First-principles data

## Be2 C1 N2 O1 [Pmn2_1, orthorhombic]
DFT (r2SCAN) results
average volume per atom: 7.2 A^3/atom

## Fe1 Pd2 [Pnma, orthorhombic]
DFT-PBEsol results
average volume per atom: 13.8 A^3/atom

## Ga2 Ge2 Ta1 [P4mm, tetragonal], spin polarisation off
DFT (r2SCAN) results
average volume per atom: 18.8 A^3/atom

## As4 Cs1 Sr4 Y1 [P2_1/c, monoclinic]
DFT (r2SCAN) results
average volume per atom: 35.9 A^3/atom

## Cl1 Ir1 La1 [P4/nmm, tetragonal]
r2SCAN+rVV10 results
average volume per atom: 22.8 A^3/atom

## Au1 Mg1 S4 Sc1 Si1 [P1, triclinic]
r2SCAN+rVV10 results
average volume per atom: 20.2 A^3/atom

## PbCuO2 [Imma]
SCAN results
average volume per atom: 14.1 A^3/atom

## Ca2 Ga1 N3 Sn1 [Cmc2_1, orthorhombic]
DFT (r2SCAN) results
average volume per atom: 14.8 A^3/atom